tetragonal barium titanium oxide, +1.5% biaxial strain in the (001) plane, other dimensions held by rigid-ion Morse (force field) (remark: doubtful) => strain energy Es 6.132 meV atom⁻¹, mean in-plane stress (negative in compression) 4.897 GPa